With PBE0-D3(BJ)//ωB97X-D3(BJ), we obtain for the I-loss channel forming MoCl₃⁻ in DEA to gaseous MoCl₃I (remark: not checked against measurements) a reaction threshold energy from thermochemistry at 0 K of -0.20 eV.
Calculations on the band of the Si-H stretch of SiH bonded to two Ge and Si (one mode per cell) at the reacting site after the step GeH4(g) → GeH3* + H* (at the two atoms of one dimer (bare Si and bare Si)) on clean Si0.5Ge0.5(001)-2×1 (simulation cell of 2.5 nm²) with rev-vdW-DF2 (remark: not checked against measurements; the product may have lower forms) yield an IR intensity per cell with the field normal to the surface of 15 km/mol.
Calculations on an O atom (neighbours Zn at 2.00 Å (which has 5 O), In at 2.11 Å (5 O), In at 2.12 Å (5 O), Ga at 2.15 Å (4 O); 2.66 Å from the defect) at an O vacancy holding one H (charge +1; as H on metal; the missing O was bonded to 2 In and 1 Ga; nearest metals Ga at 1.7 Å, In at 2.2 Å, In at 2.3 Å, Zn at 2.7 Å and Zn at 3.5 Å) in amorphous phase of In-Ga-Zn-O with 4:2:3 cation stoichiometry with r²SCAN ΔSCF (remark: not checked against measurements; a learned potential made the glass; without the cell's charged background, about 0.2 eV higher per unit of positive charge) yield a XPS chemical shift ΔEb of the O 1s level relative to its mean in the defect-free film of 0.18 eV.
With r²SCAN, we obtain for Te_O in m-HfO₂ (at the O site with 3 Hf neighbors (average distance 2.08 Å), spin moment 1 μB in the +1 charge state and 0 μB in the 0 charge state) (remark: it has rearranged away from the named sites; one charge is never the lowest (negative U); such barriers missed their lab check, and real ones can be far lower) a classical e⁻ capture barrier (CCD curve crossing, q_initial = +1) of 0.54 eV and an electron capture barrier from Marcus theory (initial charge state +1) of 0.68 eV.
With LC-ωPBE-D3(BJ)/SMD//B3LYP-D4, we obtain for the aqueous cleavage of the Si-H bond of SiH2(SiH3)-H (a cluster model of silicon) by OH⁻ (3 further explicit waters, etchant at 1 mol/L, associative path) (remark: this method missed its lab check) a G_rel of the reactant complex (RC) at 25 °C, with the infinitely separated reactants set to zero of 29.4 kJ/mol, a relative Gibbs energy of TS1 (Si-O formation, 25 °C, separated reactants taken as zero) of 55.9 kJ/mol, a relative free energy ΔG of the adduct IM1 at 25 °C (separated reactants taken as zero) of 45.2 kJ/mol, a G_rel(TS2) at 25 °C (Si–H bond rupture, isolated reactants = 0) of 72.2 kJ/mol, a Gibbs free energy of the second intermediate (bond cleaved, new group on the central atom) relative to the separated reactants at 25 °C of 58.4 kJ/mol and a G(product complex) − G(separated reactants) at 25 °C of -54.3 kJ/mol.
Calculations on the second transition state in the aqueous cleavage of the Si-O bond of Si(OH)-O at a bridgehead of the cage Si(OSiH2O)3SiH (a cluster model of SiO2) by HF with H3O⁺ (3 further explicit waters, etchant at 1 mol/L, its parts already together, associative path; at this point: Si-O breaks and H transfer) with B3LYP-D4/C-PCM yield a Si–O_LG distance (LG: leaving group) of 1.892 Å and an imaginary frequency magnitude of 501 cm-1.
Calculations on NH₂NH on F-precovered Ir(111) (11.6 F/nm²) (A = 1.03 nm²) with optB88-vdW//rev-vdW-DF2 (remark: the same calculation in rev-vdW-DF2 missed its lab check on clean surfaces) yield a formation energy relative to NH₃(g) and H₂(g) of -1.25 eV and a change in adsorption energy relative to the clean surface (positive = weaker binding) of -1.66 eV.
Calculations on o-Hf₀.₅Zr₀.₅O₂ (Pca2₁, polar) with 1.56% of O sites vacant and uncompensated (single-domain (001) epitaxial film at -2% in-plane biaxial strain, single Hf₁₆Zr₁₆O₆₃ SQS, 1 ∥ long axis, 3 ∥ polarization defined relative to the fluorite phase) with LDA (remark: not checked against measurements) yield a d33,f (clamped film, out-of-plane) of -3.11 pm/V.
With PBEsol on r²SCAN geometries, we obtain for Nb vacancy hopping in NbB₂ (space group P6/mmm) (host-atom diffusion) (remark: not checked against measurements; activation energies built on it missed their lab check) an Em in the (001) plane of 6.27 eV and an upper bound on the migration barrier for three-dimensional diffusion of 8.75 eV.
Calculations on a surface Rh atom (bonded to 9 Rh, and to 2 C of the adsorbate; 0.2 Å above the adsorbate-free surface's top heavy atom; one of 2 alike) beside the adsorbed product of the step RuCp2 → Ru(C5H5)* + C5H5* on clean Rh(111) surface (surface coverage 1.01 nm⁻²) with PBEsol ΔSCF on r²SCAN+rVV10 geometries (remark: its lab check passed, but had no case like this; the product may have lower forms) yield a Rh 3d5/2 binding energy (referenced to the Fermi level, calibrated to one measured line) of 307.16 eV and a Rh 3d5/2 CLS relative to the substrate component of -0.05 eV.
With r²SCAN + Landauer transport, we obtain for Co solute at the (112̄3)[11̄00] STGB in hcp Ru (replacing Ru, 1.21 solute atoms per nm²) (remark: this method missed its lab check on pure metals' clean boundaries; what a magnetic solute adds depends strongly on the functional; the functionals differ on the solute's moment; may not be converged) an excess specific resistance relative to the clean boundary of 0.009 fΩ m², a resistance-area product of 0.659 fΩ m², an average probability of electron reflection of 53.4 % and a Landauer conductance per unit area of 0.8113 ×10¹⁵ S/m².
Calculations on F_P in c-BP (neutral, F relaxed off-center) with PBEsol (partly with r²SCAN force constants) + T-matrix and Boltzmann transport (remark: the same calculation in r2SCAN missed its lab check; from a small supercell, whose images affect the defect strongly) yield a critical defect concentration for a 10% drop in κL at 300 K of 1.4e+18 cm⁻³ and a critical defect concentration for a 50% drop in κL at 300 K of 2.4e+19 cm⁻³.
Calculations on single Nb atom on freestanding monolayer h-BN with a tetravacancy (one B and its three nearest neighbours missing) with r²SCAN+rVV10 (remark: this method missed its lab check) yield a −ΔE_ads at the most stable site, relative to the free atom of 3.17 eV, a relative energy of the deepest site (zero: Nb atom in its bulk) of 3.59 eV and an energy of the lowest-energy site referenced to the adatom on the pristine sheet of -2.24 eV.
Calculations on the gas-phase dissociative ionization e⁻ + AlMe2(NHMe) → AlMe2⁺ + NHMe + 2 e⁻ with PBE0-D3(BJ)//ωB97X-D3(BJ) (remark: not checked against measurements) yield a reaction threshold energy from thermochemistry at 0 K of 10.32 eV.
With HSE06 on r²SCAN+rVV10 geometries, we obtain for monoclinic Hf₀.₅Zr₀.₅O₂, space group P21/c, doped with gadolinium (6.25% of cation sites) and containing 1.56% compensating oxygen vacancies (0 GPa, Hf₁₅Zr₁₅Gd₂O₆₃ quasirandom supercell, single configuration) (remark: not checked against measurements; 4f levels left out) a computed band gap (counting any defect levels) of 5.3 eV.
With HSE, we obtain for Mo_Al in ordered Sc₀.₁₂₅Al₀.₈₇₅N (space group Cm) (ordered compound, not a random alloy, Wyckoff site 2a, 4 × N at d_avg = 1.91 Å) a nearest-neighbour Mo–N distance, charge state 0 of 2.03 Å, an off-centre displacement of the Mo atom at charge 0 of 0.27 Å, a nearest-neighbour Mo–N distance, charge state -1 of 2.13 Å, an off-centre displacement of the Mo atom at charge -1 of 0.21 Å, a nearest-neighbour Mo–N distance, charge state -2 of 2.07 Å and an off-centre displacement of the Mo atom at charge -2 of 0.29 Å.